Simulation summary

Formula & System & Functional & Remark & Adsorption energy (negative if bound) [eV] \\
\hline
SiHMe3 adsorbed on bare α-quartz SiO2(0001), closed by siloxane bridges & coverage 0.70 per nm², intact & RPBE-D3//r2SCAN+rVV10 & not checked against measurements & -0.35 \\